Computed values

Within r2SCAN+rVV10, MgAl2SnSb4 (space group #82) is found to have a volume per atom of 32 Å3/atom.